Task: estimate the HSE06-D3(BJ) result for the band of the N-H stretch of NH2 bonded to Hf and Si (the higher in wavenumber of 2 such; one mode per cell) at the reacting site after the step N-H* + HfCl4 → N-HfCl3* + HCl on α-cristobalite SiO₂(101) surface with 4.9 NH₂/nm² (1.6 nm² surface cell) (remark: one of several forms of this termination; the product may have lower forms).
Answer: mean length of the bonds involved in the stretch 1.014 angstrom

Q: What does DFT-PBEsol give for the band of the Ge-P stretch of PH2 bonded to Ge (one mode per cell) at the reacting site after the step PH3(g) → PH2* + H* (at the two atoms of one dimer (bare Ge and bare Ge)) on (2×1) reconstruction of clean Si(001) (2.4 nm² surface cell) (remark: the product may have lower forms)?
A: The mean length of the bonds involved in the stretch is 2.338 angstrom.